Computed values

AgHg2AlSe4 (I-42m, no. 121) by GGA-PBEsol -> heat of formation -0.39 eV per atom
IrNi3Ge2 (Pmc21), Ga substituting for Ge (next to 4 Ir and 5 Ni), 1 in 8 by LDA (remark: doubtful: it includes the strain energy of another functional's geometry) -> energy of substitution -0.21 eV